At the r²SCAN level, NpAm₆O₁₂ (R3̄) shows a cell volume per atom of 15.1 Å3/atom.
According to r²SCAN, Mg(HSO₄)₂ (P2₁/c) has a bulk/shear modulus ratio of 1.49, a longitudinal elastic wave velocity (vl) of 5.34 km s⁻¹, a shear-wave speed cs of 3.18 km s⁻¹, a Debye sound velocity vD of 3.52 km s⁻¹, a characteristic Debye temperature Θ of 468 K and an amorphous limit of the lattice thermal conductivity of 1.3 W/(m·K).
According to r²SCAN, Ta₂Pt₉Ag (P4/mmm) has a real permittivity ε′ at 633 nm of 7.0 and an imaginary part of the dielectric function at 633 nm of 36.
According to r²SCAN shifted to the HSE06 gap + spin-orbit coupling, Sn₂TeAt₂ (R3̄m) has a calculated absorption onset relative to the band gap of 0.31 eV, a photon energy at which the direct absorption coefficient reaches 10 μm⁻¹ of 1.39 eV, a coefficient of direct absorption for 589 nm light of 60 per μm and an ideal solar cell efficiency η (thickness L = 0.5 μm, direct absorption) of 14.1 %.